Simulation summary

According to r²SCAN+rVV10, the tetragonal polymorph of HfO₂ (P42/nmc) with 9.38% of its cation sites taken by Ga and 9.38% by V (zero stress, one Hf₂₆Ga₃V₃O₆₄ special quasirandom structure (SQS)) (remark: the tetragonal cell is distorted, and is tetragonal only on average) has an effective coordination number of Ga of 4.0, a mean bond length of Ga of 1.874 Å, an effective coordination number of Hf of 6.3, a mean bond length of Hf of 2.113 Å, an effective coordination number of V of 4.6 and a mean bond length of V of 1.798 Å.
According to r²SCAN+rVV10, zinc blende GaN with Cr on 25% of the cation sites (stress-free, one quasi-random Ga36Cr12N48 cell) has an effective coordination number of Ga of 4.0, a mean bond length of Ga of 1.945 Å, an effective coordination number of Cr of 4.0, a mean bond length of Cr of 1.949 Å, an effective coordination number of N of 4.0 and a mean bond length of N of 1.946 Å.
According to r²SCAN+rVV10, rock-salt GaN co-doped with 4.17 at.% Li and 8.33 at.% Si (cation basis) (zero stress, one Ga₄₂Si₄Li₂N₄₈ special quasirandom structure (SQS)) has an effective coordination number of Ga of 5.8, a mean bond length of Ga of 2.094 Å, an effective coordination number of Li of 6.0, a mean bond length of Li of 2.201 Å, an effective coordination number of Si of 5.6 and a mean bond length of Si of 1.924 Å.
At the r²SCAN+rVV10 level, GaN in the flat-layer P6_3/mmc-type hexagonal structure (planarity imposed), 4.17% of cation sites occupied by Cr (zero stress, one Ga₄₆Cr₂N₄₈ special quasirandom structure (SQS)) shows an effective coordination number of Ga of 3.6, a mean bond length of Ga of 1.941 Å, an effective coordination number of Cr of 4.7, a mean bond length of Cr of 2.026 Å, an effective coordination number of N of 3.6 and a mean bond length of N of 1.944 Å.
According to r²SCAN+rVV10, Mg+Ta co-substituted GaN in the zinc blende structure (cation site fractions: Mg 16.7%, Ta 8.33%) (zero stress, one Ga₃₆Mg₈Ta₄N₄₈ special quasirandom structure (SQS)) has an effective coordination number of Ga of 3.9, a mean bond length of Ga of 1.948 Å, an effective coordination number of Ta of 4.0, a mean bond length of Ta of 1.943 Å, an effective coordination number of Mg of 3.9 and a mean bond length of Mg of 2.046 Å.